Relaxed structures from a DFT study of Ni substituting for Al at the Σ3 (111)[1-10] symmetric tilt grain boundary in CsCl-type IrAl

They can include metastable forms and reference structures, such as a clean host or a free molecule. Learned potentials proposed many of the starting structures, and made any amorphous part.

A periodic cell (Al63Ir64Ni, net moment 1.1 μB), relaxed in r2SCAN:
128
Lattice="11.9744 0 0 0 11.9744 0 0 0 11.9744" pbc="T T T"
Ir 5.991 2.986 0.005
Ir 8.977 2.987 0.005
Ir 0.003 5.986 0.005
Ir 2.992 5.986 0.005
Ir 5.987 5.982 0.003
Ir 8.981 5.982 0.003
Ir 0.003 8.973 0.005
Ir 2.992 8.972 0.005
Ir 5.988 8.976 0.003
Ir 8.982 8.976 0.003
Ir 5.993 11.971 0.005
Ir 8.977 11.972 0.005
Ni 1.497 1.492 1.499
Al 4.451 1.493 1.499
Al 7.485 1.492 1.5
Al 10.518 1.491 1.5
Al 1.498 4.446 1.5
Al 4.486 4.482 1.499
Al 7.484 4.485 1.499
Al 10.482 4.483 1.499
Al 1.497 7.479 1.5
Al 4.489 7.479 1.5
Al 7.485 7.479 1.5
Al 10.48 7.479 1.5
Al 1.497 10.513 1.499
Al 4.487 10.476 1.5
Al 7.485 10.473 1.5
Al 10.483 10.476 1.5
Ir 3.006 2.997 3.008
Ir 5.992 2.986 2.994
Ir 8.977 2.987 2.994
Ir 11.964 2.998 3.005
Ir 0.003 5.986 2.994
Ir 2.991 5.985 2.994
Ir 5.987 5.982 2.996
Ir 8.981 5.982 2.996
Ir 0.003 8.972 2.994
Ir 2.992 8.972 2.994
Ir 5.988 8.976 2.996
Ir 8.982 8.976 2.996
Ir 3.004 11.961 3.005
Ir 5.992 11.971 2.994
Ir 8.978 11.972 2.994
Ir 11.966 11.961 3.009
Al 1.497 1.492 4.453
Al 4.488 1.492 4.489
Al 7.484 1.492 4.491
Al 10.482 1.492 4.489
Al 1.497 4.482 4.488
Al 4.484 4.479 4.485
Al 7.484 4.484 4.49
Al 10.485 4.48 4.485
Al 1.498 7.479 4.49
Al 4.488 7.479 4.489
Al 7.485 7.479 4.493
Al 10.481 7.479 4.489
Al 1.498 10.476 4.488
Al 4.485 10.478 4.486
Al 7.485 10.475 4.49
Al 10.485 10.479 4.485
Ir 0.003 2.986 5.993
Ir 2.992 2.986 5.994
Ir 5.988 2.988 5.99
Ir 8.981 2.988 5.99
Ir 0.001 5.982 5.99
Ir 2.994 5.982 5.99
Ir 5.986 5.98 5.988
Ir 8.983 5.98 5.988
Ir 0.001 8.976 5.99
Ir 2.994 8.976 5.99
Ir 5.986 8.978 5.988
Ir 8.983 8.978 5.988
Ir 0.003 11.972 5.994
Ir 2.992 11.972 5.994
Ir 5.988 11.97 5.99
Ir 8.981 11.97 5.99
Al 1.497 1.492 7.487
Al 4.49 1.492 7.487
Al 7.485 1.492 7.487
Al 10.48 1.492 7.486
Al 1.497 4.485 7.486
Al 4.488 4.484 7.487
Al 7.484 4.487 7.487
Al 10.481 4.484 7.486
Al 1.497 7.479 7.487
Al 4.491 7.479 7.487
Al 7.485 7.479 7.487
Al 10.478 7.479 7.487
Al 1.497 10.473 7.487
Al 4.488 10.475 7.487
Al 7.485 10.471 7.487
Al 10.481 10.475 7.487
Ir 0.003 2.987 8.979
Ir 2.992 2.987 8.979
Ir 5.988 2.988 8.984
Ir 8.981 2.988 8.983
Ir 0.001 5.982 8.983
Ir 2.994 5.982 8.983
Ir 5.986 5.98 8.985
Ir 8.983 5.981 8.985
Ir 0.001 8.976 8.984
Ir 2.994 8.976 8.984
Ir 5.986 8.978 8.985
Ir 8.984 8.978 8.985
Ir 0.003 11.972 8.979
Ir 2.991 11.972 8.98
Ir 5.988 11.97 8.984
Ir 8.981 11.97 8.983
Al 1.497 1.492 10.521
Al 4.487 1.492 10.484
Al 7.485 1.492 10.482
Al 10.482 1.492 10.484
Al 1.497 4.483 10.485
Al 4.484 4.479 10.488
Al 7.484 4.484 10.484
Al 10.484 4.48 10.487
Al 1.497 7.479 10.483
Al 4.488 7.479 10.484
Al 7.485 7.479 10.481
Al 10.481 7.479 10.484
Al 1.497 10.476 10.485
Al 4.484 10.479 10.488
Al 7.485 10.475 10.484
Al 10.486 10.479 10.488
Ir 3.003 2.998 11.965
Ir 11.966 2.997 11.968
Ir 3.005 11.961 11.968
Ir 11.964 11.962 11.965

A periodic cell (Al63Ir64Ni), relaxed in r2SCAN with the first 20 atoms held:
128
Lattice="8.4672 0 0 4.2336 7.3328 0 0 0 28.9184" pbc="T T T"
Al 3.175 0.611 0
Al 7.409 0.611 0
Al 5.292 4.277 0
Al 9.526 4.277 0
Ir 3.175 3.055 1.289
Ir 7.409 3.055 1.289
Ir 5.292 6.722 1.289
Ir 9.526 6.722 1.289
Al 1.058 1.833 1.959
Al 5.292 1.833 1.959
Al 3.175 5.5 1.959
Al 7.409 5.5 1.959
Al 1.058 1.833 26.959
Al 5.292 1.833 26.959
Al 3.175 5.5 26.959
Al 7.409 5.5 26.959
Ir 3.175 3.055 27.63
Ir 7.409 3.055 27.63
Ir 5.292 6.722 27.63
Ir 9.526 6.722 27.63
Ir 3.175 0.612 2.968
Ir 7.41 0.612 2.968
Ir 5.292 4.278 2.969
Ir 9.526 4.277 2.968
Al 3.176 3.056 3.787
Al 7.411 3.056 3.787
Al 5.293 6.724 3.787
Al 9.527 6.723 3.785
Ir 1.06 1.835 4.665
Ir 5.293 1.836 4.658
Ir 3.178 5.501 4.658
Ir 7.409 5.501 4.658
Al 3.177 0.614 5.493
Al 7.412 0.614 5.493
Al 5.294 4.28 5.496
Al 9.528 4.279 5.492
Ir 3.177 3.057 6.376
Ir 7.412 3.058 6.376
Ir 5.295 6.725 6.376
Ir 9.528 6.724 6.366
Al 5.295 1.838 7.228
Al 3.18 5.502 7.228
Al 7.41 5.502 7.228
Al 1.061 1.836 7.258
Ir 3.184 0.612 8.073
Ir 7.407 0.611 8.073
Ir 5.296 4.281 8.085
Ir 9.529 4.287 8.073
Al 3.176 3.057 8.982
Al 7.415 3.057 8.981
Al 5.296 6.729 8.982
Al 9.53 6.725 8.963
Ir 1.063 1.837 9.793
Ir 5.297 1.829 9.785
Ir 7.42 5.507 9.785
Ir 11.64 5.508 9.785
Al 3.151 0.632 10.676
Al 7.442 0.632 10.677
Al 9.53 4.248 10.677
Al 5.296 4.282 10.684
Ir 3.174 3.056 11.496
Ir 7.42 3.056 11.497
Ir 5.297 6.733 11.497
Ir 9.53 6.726 11.468
Al 5.296 1.826 12.455
Al 7.424 5.509 12.456
Al 11.637 5.509 12.455
Ir 3.186 0.612 13.153
Ir 7.406 0.611 13.155
Ir 5.297 4.282 13.162
Ir 9.531 4.288 13.153
Ni 1.062 1.835 14.216
Al 9.532 6.726 14.307
Al 3.25 3.099 14.383
Al 7.348 3.103 14.382
Al 5.303 6.646 14.383
Ir 3.138 0.638 15.722
Ir 7.457 0.638 15.721
Ir 9.531 4.23 15.722
Ir 5.298 4.28 15.775
Al 5.297 1.823 16.388
Al 7.425 5.508 16.388
Al 11.637 5.508 16.388
Al 1.063 1.835 16.572
Ir 3.184 3.059 17.442
Ir 7.41 3.059 17.442
Ir 5.297 6.719 17.443
Ir 9.531 6.724 17.371
Al 3.185 0.61 18.23
Al 7.408 0.609 18.23
Al 9.53 4.285 18.23
Al 5.296 4.279 18.253
Ir 1.063 1.835 19.147
Ir 5.296 1.827 19.112
Ir 7.42 5.505 19.112
Ir 11.64 5.505 19.112
Al 9.53 6.723 19.928
Al 3.181 3.058 19.951
Al 7.411 3.058 19.951
Al 5.296 6.721 19.951
Ir 3.18 0.612 20.834
Ir 7.411 0.612 20.834
Ir 5.295 4.279 20.834
Ir 9.529 4.28 20.834
Al 1.061 1.834 21.701
Al 5.295 1.831 21.684
Al 7.414 5.502 21.684
Al 11.643 5.502 21.684
Ir 3.179 3.057 22.541
Ir 7.41 3.057 22.541
Ir 5.295 6.721 22.541
Ir 9.528 6.723 22.537
Al 3.179 0.611 23.425
Al 7.41 0.611 23.425
Al 5.294 4.278 23.428
Al 9.528 4.28 23.425
Ir 1.06 1.834 24.258
Ir 5.293 1.834 24.255
Ir 3.177 5.5 24.255
Ir 7.41 5.5 24.255
Al 3.177 3.056 25.134
Al 7.41 3.056 25.134
Al 5.293 6.722 25.134
Al 9.527 6.722 25.132
Ir 3.176 0.611 25.948
Ir 7.409 0.611 25.948
Ir 5.293 4.278 25.949
Ir 9.526 4.278 25.948

A periodic cell (Al63Ir64Ni, net moment 1.2 μB), relaxed in r2SCAN with the first 20 atoms held:
128
Lattice="8.4672 0 0 4.2336 7.3328 0 0 0 28.9184" pbc="T T T"
Al 3.175 0.611 0
Al 7.409 0.611 0
Al 5.292 4.277 0
Al 9.526 4.277 0
Ir 3.175 3.055 1.289
Ir 7.409 3.055 1.289
Ir 5.292 6.722 1.289
Ir 9.526 6.722 1.289
Al 1.058 1.833 1.959
Al 5.292 1.833 1.959
Al 3.175 5.5 1.959
Al 7.409 5.5 1.959
Al 1.058 1.833 26.959
Al 5.292 1.833 26.959
Al 3.175 5.5 26.959
Al 7.409 5.5 26.959
Ir 3.175 3.055 27.63
Ir 7.409 3.055 27.63
Ir 5.292 6.722 27.63
Ir 9.526 6.722 27.63
Ir 3.175 0.611 2.974
Ir 7.409 0.611 2.974
Ir 5.292 4.278 2.974
Ir 9.525 4.278 2.974
Al 3.176 3.056 3.789
Al 7.41 3.056 3.788
Al 5.293 6.723 3.788
Al 9.527 6.723 3.788
Ir 1.059 1.834 4.668
Ir 5.293 1.834 4.668
Ir 3.176 5.5 4.668
Ir 7.41 5.5 4.669
Al 3.177 0.613 5.498
Al 7.41 0.612 5.497
Al 5.293 4.279 5.498
Al 9.528 4.279 5.498
Ir 3.177 3.057 6.387
Ir 7.411 3.056 6.385
Ir 5.293 6.724 6.385
Ir 9.528 6.724 6.385
Al 1.062 1.836 7.24
Al 5.293 1.836 7.241
Al 3.178 5.5 7.241
Al 7.411 5.502 7.239
Ir 3.178 0.615 8.092
Ir 7.412 0.613 8.094
Ir 5.294 4.279 8.092
Ir 9.529 4.279 8.092
Al 3.178 3.058 8.992
Al 7.412 3.059 8.98
Al 5.296 6.723 8.98
Al 9.528 6.724 8.979
Ir 1.064 1.837 9.812
Ir 5.294 1.837 9.813
Ir 3.179 5.5 9.813
Ir 7.412 5.502 9.808
Al 3.179 0.611 10.686
Al 7.413 0.614 10.681
Al 5.296 4.281 10.687
Al 9.527 4.282 10.687
Ir 3.179 3.058 11.529
Ir 7.412 3.062 11.499
Ir 5.298 6.722 11.498
Ir 9.53 6.725 11.497
Al 1.069 1.84 12.525
Al 5.282 1.844 12.537
Al 3.179 5.486 12.537
Al 7.416 5.504 12.516
Ir 3.176 0.601 13.19
Ir 7.41 0.612 13.156
Ir 5.311 4.289 13.191
Ir 9.517 4.284 13.19
Al 7.418 3.012 14.459
Ni 3.179 3.053 14.459
Al 9.57 6.748 14.46
Al 5.26 6.751 14.459
Ir 3.177 0.6 15.729
Ir 5.312 4.288 15.727
Ir 9.517 4.284 15.729
Ir 7.411 0.612 15.763
Al 1.069 1.839 16.394
Al 5.283 1.843 16.382
Al 3.179 5.485 16.382
Al 7.416 5.504 16.402
Ir 3.18 3.058 17.39
Ir 7.412 3.061 17.42
Ir 5.299 6.721 17.421
Ir 9.53 6.724 17.422
Al 3.18 0.611 18.233
Al 7.413 0.613 18.238
Al 5.297 4.28 18.232
Al 9.528 4.281 18.232
Ir 1.064 1.836 19.106
Ir 5.294 1.837 19.106
Ir 3.18 5.499 19.106
Ir 7.413 5.502 19.111
Al 3.179 3.057 19.927
Al 7.412 3.058 19.939
Al 5.296 6.723 19.939
Al 9.528 6.723 19.94
Ir 3.178 0.614 20.827
Ir 7.412 0.613 20.825
Ir 5.294 4.278 20.827
Ir 9.53 4.278 20.827
Al 1.062 1.835 21.679
Al 5.294 1.835 21.678
Al 3.178 5.5 21.678
Al 7.412 5.501 21.68
Ir 3.178 3.057 22.532
Ir 7.411 3.056 22.534
Ir 5.294 6.723 22.534
Ir 9.528 6.723 22.534
Al 3.177 0.613 23.421
Al 7.411 0.612 23.421
Al 5.293 4.278 23.421
Al 9.528 4.278 23.421
Ir 1.06 1.834 24.25
Ir 5.293 1.834 24.25
Ir 3.176 5.5 24.25
Ir 7.41 5.5 24.25
Al 3.176 3.056 25.13
Al 7.41 3.056 25.13
Al 5.293 6.722 25.13
Al 9.527 6.722 25.13
Ir 3.175 0.611 25.944
Ir 7.409 0.611 25.945
Ir 5.292 4.278 25.945
Ir 9.526 4.278 25.945

A periodic cell (Al63Ir64Ni, net moment 1.3 μB), relaxed in r2SCAN with the first 20 atoms held:
128
Lattice="8.4672 0 0 4.2336 7.3328 0 0 0 28.9184" pbc="T T T"
Al 3.175 0.611 0
Al 7.409 0.611 0
Al 5.292 4.277 0
Al 9.526 4.277 0
Ir 3.175 3.055 1.289
Ir 7.409 3.055 1.289
Ir 5.292 6.722 1.289
Ir 9.526 6.722 1.289
Al 1.058 1.833 1.959
Al 5.292 1.833 1.959
Al 3.175 5.5 1.959
Al 7.409 5.5 1.959
Al 1.058 1.833 26.959
Al 5.292 1.833 26.959
Al 3.175 5.5 26.959
Al 7.409 5.5 26.959
Ir 3.175 3.055 27.63
Ir 7.409 3.055 27.63
Ir 5.292 6.722 27.63
Ir 9.526 6.722 27.63
Ir 3.175 0.611 2.972
Ir 7.409 0.611 2.972
Ir 5.292 4.278 2.972
Ir 9.526 4.277 2.972
Al 3.176 3.055 3.788
Al 7.41 3.056 3.788
Al 5.293 6.723 3.788
Al 9.527 6.722 3.787
Ir 1.06 1.834 4.669
Ir 5.293 1.834 4.664
Ir 3.177 5.5 4.664
Ir 7.41 5.5 4.664
Al 3.176 0.612 5.495
Al 7.411 0.612 5.496
Al 5.294 4.278 5.497
Al 9.527 4.278 5.495
Ir 3.176 3.056 6.382
Ir 7.412 3.056 6.382
Ir 5.294 6.724 6.383
Ir 9.528 6.723 6.379
Al 5.295 1.836 7.234
Al 3.179 5.5 7.234
Al 7.41 5.5 7.234
Al 1.061 1.834 7.252
Ir 3.182 0.61 8.084
Ir 7.408 0.61 8.085
Ir 5.295 4.279 8.089
Ir 9.528 4.283 8.084
Al 3.177 3.056 8.982
Al 7.413 3.056 8.982
Al 5.295 6.725 8.982
Al 9.529 6.723 8.976
Ir 1.062 1.835 9.808
Ir 5.296 1.832 9.801
Ir 3.177 5.503 9.801
Ir 7.415 5.503 9.801
Al 3.166 0.621 10.676
Al 7.426 0.621 10.677
Al 5.296 4.28 10.68
Al 9.529 4.264 10.676
Ir 3.179 3.057 11.509
Ir 7.414 3.057 11.509
Ir 5.296 6.725 11.51
Ir 9.53 6.724 11.494
Ni 1.063 1.836 12.543
Al 5.296 1.835 12.494
Al 3.179 5.501 12.494
Al 7.414 5.502 12.495
Ir 3.19 0.608 13.162
Ir 7.402 0.607 13.163
Ir 5.298 4.28 13.177
Ir 9.531 4.291 13.162
Al 3.154 3.043 14.409
Al 7.449 3.042 14.41
Al 9.532 6.725 14.412
Al 5.301 6.764 14.409
Ir 3.177 0.616 15.736
Ir 7.415 0.615 15.735
Ir 5.296 4.28 15.732
Ir 9.53 4.277 15.736
Al 1.061 1.835 16.41
Al 5.295 1.838 16.404
Al 3.181 5.5 16.404
Al 7.41 5.501 16.404
Ir 3.178 3.057 17.421
Ir 7.412 3.057 17.42
Ir 5.295 6.724 17.42
Ir 9.529 6.724 17.416
Al 3.177 0.613 18.233
Al 7.412 0.613 18.233
Al 5.294 4.279 18.232
Al 9.528 4.279 18.233
Ir 1.061 1.835 19.113
Ir 5.294 1.835 19.111
Ir 3.177 5.502 19.111
Ir 7.412 5.502 19.111
Al 3.177 3.057 19.941
Al 7.411 3.057 19.94
Al 5.294 6.724 19.94
Al 9.528 6.723 19.94
Ir 3.177 0.612 20.829
Ir 7.41 0.612 20.829
Ir 5.294 4.279 20.828
Ir 9.527 4.279 20.829
Al 1.06 1.834 21.682
Al 5.294 1.834 21.681
Al 3.176 5.501 21.681
Al 7.411 5.501 21.682
Ir 3.177 3.057 22.535
Ir 7.41 3.057 22.535
Ir 5.293 6.723 22.535
Ir 9.527 6.723 22.535
Al 3.176 0.612 23.422
Al 7.41 0.612 23.422
Al 5.293 4.278 23.423
Al 9.527 4.279 23.422
Ir 1.059 1.834 24.252
Ir 5.293 1.834 24.252
Ir 3.176 5.5 24.252
Ir 7.409 5.5 24.252
Al 3.176 3.056 25.131
Al 7.409 3.056 25.131
Al 5.293 6.722 25.131
Al 9.526 6.722 25.131
Ir 3.175 0.611 25.946
Ir 7.409 0.611 25.946
Ir 5.292 4.278 25.946
Ir 9.525 4.278 25.946

A slab (Al63Ir64Ni, net moment 0.9 μB), relaxed in r2SCAN with the first 20 atoms held:
128
Lattice="8.4672 0 0 4.2336 7.3328 0 0 0 40.12" pbc="T T F"
Al 5.289 1.839 17.598
Al 9.523 1.839 17.598
Al 7.406 5.506 17.598
Al 11.639 5.506 17.598
Ir 3.172 3.061 18.259
Ir 7.406 3.061 18.259
Ir 5.289 6.728 18.259
Ir 9.523 6.728 18.259
Al 3.172 0.617 19.563
Al 7.406 0.617 19.563
Al 5.289 4.283 19.563
Al 9.523 4.283 19.563
Ir 3.172 3.061 20.841
Ir 7.406 3.061 20.841
Ir 5.289 6.728 20.841
Ir 9.523 6.728 20.841
Al 5.289 1.839 21.519
Al 9.523 1.839 21.519
Al 7.406 5.506 21.519
Al 11.639 5.506 21.519
Ir 3.172 0.619 6.493
Ir 7.406 0.619 6.493
Ir 5.289 4.285 6.493
Ir 9.523 4.285 6.493
Al 5.289 1.84 7.069
Al 9.523 1.84 7.069
Al 7.406 5.506 7.069
Al 11.639 5.506 7.069
Ir 3.172 3.062 8.054
Ir 7.406 3.062 8.054
Ir 5.289 6.728 8.054
Ir 9.523 6.728 8.054
Al 3.172 0.617 8.881
Al 7.406 0.617 8.881
Al 5.289 4.283 8.881
Al 9.523 4.283 8.881
Ir 5.289 1.839 9.761
Ir 9.523 1.839 9.761
Ir 7.406 5.506 9.761
Ir 11.639 5.506 9.761
Al 3.172 3.061 10.567
Al 7.406 3.061 10.567
Al 5.289 6.727 10.567
Al 9.523 6.727 10.567
Ir 3.172 0.617 11.479
Ir 7.406 0.617 11.479
Ir 5.289 4.283 11.479
Ir 9.523 4.283 11.479
Al 5.289 1.839 12.321
Al 9.523 1.839 12.321
Al 7.406 5.505 12.321
Al 11.639 5.505 12.321
Ir 3.172 3.061 13.175
Ir 7.406 3.061 13.175
Ir 5.289 6.727 13.175
Ir 9.523 6.727 13.175
Al 3.172 0.617 14.061
Al 7.406 0.617 14.061
Al 5.289 4.283 14.061
Al 9.523 4.283 14.061
Ir 5.289 1.839 14.89
Ir 9.523 1.839 14.89
Ir 7.406 5.506 14.89
Ir 11.64 5.506 14.89
Al 3.172 3.061 15.764
Al 7.406 3.061 15.764
Al 5.289 6.728 15.764
Al 9.523 6.728 15.764
Ir 3.172 0.618 16.581
Ir 7.406 0.618 16.581
Ir 5.289 4.284 16.582
Ir 9.523 4.284 16.581
Ir 3.172 0.617 22.522
Ir 7.406 0.617 22.522
Ir 5.289 4.283 22.522
Ir 9.523 4.283 22.521
Al 3.172 3.059 23.339
Al 7.407 3.059 23.339
Al 5.289 6.727 23.338
Al 9.523 6.726 23.339
Ir 5.289 1.838 24.213
Ir 9.523 1.837 24.217
Ir 7.406 5.504 24.213
Ir 11.64 5.504 24.213
Al 3.172 0.615 25.047
Al 7.406 0.615 25.047
Al 5.289 4.281 25.049
Al 9.523 4.281 25.047
Ir 3.171 3.058 25.924
Ir 7.407 3.058 25.924
Ir 5.289 6.726 25.924
Ir 9.523 6.725 25.924
Al 5.289 1.836 26.79
Al 9.523 1.836 26.81
Al 7.405 5.502 26.79
Al 11.64 5.502 26.79
Ir 3.175 0.612 27.629
Ir 7.403 0.612 27.629
Ir 5.289 4.28 27.636
Ir 9.523 4.283 27.629
Al 3.17 3.056 28.506
Al 7.408 3.056 28.506
Al 5.289 6.726 28.507
Al 9.523 6.724 28.517
Ir 5.289 1.831 29.345
Ir 7.41 5.503 29.345
Ir 11.636 5.503 29.345
Ir 9.523 1.834 29.361
Al 3.163 0.618 30.25
Al 7.416 0.618 30.25
Al 9.523 4.268 30.25
Al 5.289 4.279 30.262
Ir 3.166 3.053 31.01
Ir 7.412 3.053 31.01
Ir 5.289 6.731 31.01
Ir 9.523 6.723 31.033
Al 5.289 1.837 32.136
Al 7.404 5.501 32.135
Al 11.641 5.501 32.134
Ni 9.523 1.835 32.285
Ir 3.187 0.605 32.72
Ir 7.392 0.605 32.72
Ir 5.289 4.28 32.742
Ir 9.523 4.296 32.721
Al 3.133 3.034 33.562
Al 7.445 3.033 33.562
Al 9.523 6.724 33.6
Al 5.289 6.768 33.562

A slab (Al63Ir64Ni, net moment 1.5 μB), relaxed in r2SCAN with the first 20 atoms held:
128
Lattice="8.4672 0 0 4.2336 7.3328 0 0 0 40.12" pbc="T T F"
Al 5.289 1.839 17.598
Al 9.523 1.839 17.598
Al 7.406 5.506 17.598
Al 11.639 5.506 17.598
Ir 3.172 3.061 18.259
Ir 7.406 3.061 18.259
Ir 5.289 6.728 18.259
Ir 9.523 6.728 18.259
Al 3.172 0.617 19.563
Al 7.406 0.617 19.563
Al 5.289 4.283 19.563
Al 9.523 4.283 19.563
Ir 3.172 3.061 20.841
Ir 7.406 3.061 20.841
Ir 5.289 6.728 20.841
Ir 9.523 6.728 20.841
Al 5.289 1.839 21.519
Al 9.523 1.839 21.519
Al 7.406 5.506 21.519
Al 11.639 5.506 21.519
Ir 3.173 0.621 6.492
Ir 7.406 0.621 6.492
Ir 5.289 4.288 6.492
Ir 9.523 4.288 6.492
Al 5.289 1.842 7.067
Al 9.523 1.842 7.067
Al 7.406 5.508 7.067
Al 11.64 5.508 7.067
Ir 3.172 3.064 8.053
Ir 7.406 3.064 8.053
Ir 5.289 6.73 8.053
Ir 9.523 6.73 8.053
Al 3.172 0.619 8.88
Al 7.406 0.619 8.88
Al 5.289 4.285 8.88
Al 9.523 4.285 8.88
Ir 5.289 1.841 9.76
Ir 9.523 1.841 9.76
Ir 7.406 5.508 9.76
Ir 11.64 5.508 9.76
Al 3.172 3.063 10.566
Al 7.406 3.063 10.566
Al 5.289 6.729 10.566
Al 9.523 6.729 10.566
Ir 3.172 0.618 11.478
Ir 7.406 0.618 11.478
Ir 5.289 4.285 11.478
Ir 9.523 4.285 11.478
Al 5.289 1.84 12.32
Al 9.523 1.84 12.32
Al 7.406 5.507 12.32
Al 11.64 5.507 12.32
Ir 3.172 3.062 13.175
Ir 7.406 3.062 13.175
Ir 5.289 6.729 13.175
Ir 9.523 6.729 13.175
Al 3.172 0.618 14.06
Al 7.406 0.618 14.06
Al 5.289 4.284 14.06
Al 9.523 4.284 14.06
Ir 5.289 1.84 14.89
Ir 9.523 1.84 14.89
Ir 7.406 5.507 14.89
Ir 11.64 5.507 14.89
Al 3.172 3.062 15.764
Al 7.406 3.062 15.764
Al 5.289 6.728 15.763
Al 9.523 6.728 15.763
Ir 3.172 0.618 16.581
Ir 7.406 0.618 16.581
Ir 5.289 4.285 16.582
Ir 9.523 4.285 16.581
Ir 3.172 0.617 22.522
Ir 7.406 0.618 22.523
Ir 5.289 4.284 22.522
Ir 9.523 4.284 22.522
Al 3.172 3.061 23.34
Al 7.406 3.061 23.339
Al 5.289 6.727 23.339
Al 9.523 6.727 23.339
Ir 5.289 1.839 24.215
Ir 9.523 1.839 24.215
Ir 7.406 5.506 24.216
Ir 11.64 5.506 24.215
Al 3.172 0.617 25.048
Al 7.406 0.617 25.049
Al 5.289 4.282 25.048
Al 9.523 4.282 25.048
Ir 3.172 3.061 25.928
Ir 7.406 3.061 25.926
Ir 5.29 6.727 25.926
Ir 9.522 6.727 25.926
Al 5.289 1.838 26.793
Al 9.523 1.838 26.793
Al 7.406 5.504 26.795
Al 11.64 5.505 26.792
Ir 3.172 0.618 27.634
Ir 7.406 0.616 27.635
Ir 5.287 4.281 27.634
Ir 9.525 4.281 27.634
Al 3.172 3.06 28.52
Al 7.406 3.06 28.507
Al 5.289 6.726 28.508
Al 9.522 6.726 28.508
Ir 5.293 1.835 29.352
Ir 9.519 1.835 29.352
Ir 7.406 5.504 29.352
Ir 11.639 5.51 29.352
Al 3.172 0.616 30.254
Al 7.406 0.616 30.272
Al 5.289 4.283 30.254
Al 9.523 4.283 30.254
Ir 3.172 3.06 31.031
Ir 7.406 3.063 31.017
Ir 5.292 6.725 31.019
Ir 9.52 6.725 31.019
Al 5.281 1.845 32.146
Al 9.531 1.844 32.146
Al 11.639 5.498 32.143
Al 7.406 5.504 32.189
Ir 3.172 0.619 32.733
Ir 5.287 4.284 32.733
Ir 9.524 4.283 32.734
Ir 7.406 0.619 32.766
Ni 3.172 3.058 33.603
Al 7.406 3.057 33.604
Al 5.287 6.729 33.606
Al 9.525 6.729 33.606

A slab (Al63Ir64Ni, net moment 2 μB), relaxed in r2SCAN with the first 20 atoms held:
128
Lattice="8.4672 0 0 4.2336 7.3328 0 0 0 40.12" pbc="T T F"
Al 5.289 1.839 17.598
Al 9.523 1.839 17.598
Al 7.406 5.506 17.598
Al 11.639 5.506 17.598
Ir 3.172 3.061 18.259
Ir 7.406 3.061 18.259
Ir 5.289 6.728 18.259
Ir 9.523 6.728 18.259
Al 3.172 0.617 19.563
Al 7.406 0.617 19.563
Al 5.289 4.283 19.563
Al 9.523 4.283 19.563
Ir 3.172 3.061 20.841
Ir 7.406 3.061 20.841
Ir 5.289 6.728 20.841
Ir 9.523 6.728 20.841
Al 5.289 1.839 21.519
Al 9.523 1.839 21.519
Al 7.406 5.506 21.519
Al 11.639 5.506 21.519
Ir 3.229 0.647 6.524
Ir 7.349 0.647 6.524
Ir 5.289 4.215 6.523
Ir 9.522 4.281 6.495
Al 1.055 1.821 7.062
Ni 5.289 1.837 7.083
Al 3.186 5.512 7.063
Al 7.392 5.512 7.063
Ir 5.289 6.726 8.028
Ir 3.168 3.062 8.056
Ir 7.41 3.062 8.056
Ir 9.523 6.721 8.056
Al 3.177 0.619 8.897
Al 7.4 0.619 8.897
Al 5.289 4.277 8.896
Al 9.523 4.282 8.879
Ir 5.289 1.838 9.778
Ir 9.522 1.839 9.763
Ir 7.407 5.504 9.764
Ir 11.638 5.504 9.764
Al 3.173 3.059 10.567
Al 7.405 3.06 10.567
Al 5.289 6.726 10.552
Al 9.523 6.727 10.567
Ir 3.167 0.614 11.484
Ir 7.411 0.614 11.484
Ir 5.289 4.288 11.484
Ir 9.523 4.282 11.481
Al 5.289 1.838 12.317
Al 9.523 1.839 12.322
Al 7.406 5.504 12.322
Al 11.639 5.504 12.322
Ir 3.173 3.06 13.177
Ir 7.405 3.06 13.177
Ir 5.289 6.727 13.177
Ir 9.523 6.728 13.177
Al 3.172 0.617 14.062
Al 7.406 0.617 14.062
Al 5.289 4.284 14.062
Al 9.523 4.283 14.06
Ir 5.289 1.839 14.891
Ir 9.523 1.84 14.892
Ir 7.406 5.506 14.892
Ir 11.639 5.506 14.892
Al 3.172 3.061 15.764
Al 7.406 3.061 15.764
Al 5.289 6.728 15.763
Al 9.523 6.728 15.764
Ir 3.172 0.618 16.583
Ir 7.406 0.618 16.583
Ir 5.289 4.284 16.583
Ir 9.523 4.284 16.583
Ir 3.172 0.617 22.522
Ir 7.406 0.617 22.522
Ir 5.289 4.283 22.521
Ir 9.523 4.283 22.521
Al 3.172 3.06 23.339
Al 7.406 3.06 23.339
Al 5.289 6.726 23.339
Al 9.523 6.726 23.339
Ir 5.289 1.838 24.214
Ir 9.523 1.838 24.214
Ir 7.406 5.504 24.214
Ir 11.639 5.504 24.214
Al 3.172 0.615 25.048
Al 7.406 0.615 25.048
Al 5.289 4.281 25.048
Al 9.523 4.281 25.048
Ir 3.172 3.058 25.925
Ir 7.406 3.058 25.925
Ir 5.289 6.725 25.925
Ir 9.523 6.725 25.925
Al 5.289 1.835 26.792
Al 9.523 1.835 26.792
Al 7.406 5.502 26.792
Al 11.639 5.502 26.792
Ir 3.172 0.612 27.633
Ir 7.406 0.612 27.633
Ir 5.289 4.279 27.633
Ir 9.523 4.279 27.633
Al 3.172 3.056 28.51
Al 7.406 3.056 28.51
Al 5.289 6.723 28.51
Al 9.523 6.723 28.51
Ir 5.289 1.833 29.348
Ir 9.523 1.833 29.348
Ir 7.406 5.5 29.348
Ir 11.639 5.5 29.348
Al 3.172 0.612 30.261
Al 7.406 0.612 30.261
Al 5.289 4.278 30.261
Al 9.523 4.278 30.261
Ir 3.172 3.055 31.019
Ir 7.406 3.055 31.019
Ir 5.289 6.722 31.019
Ir 9.523 6.722 31.019
Al 5.289 1.835 32.157
Al 9.523 1.834 32.16
Al 7.406 5.501 32.158
Al 11.64 5.501 32.16
Ir 3.173 0.613 32.75
Ir 7.405 0.613 32.749
Ir 5.289 4.279 32.749
Ir 9.523 4.28 32.749
Al 3.172 3.054 33.624
Al 7.406 3.054 33.625
Al 5.289 6.72 33.625
Al 9.523 6.72 33.625
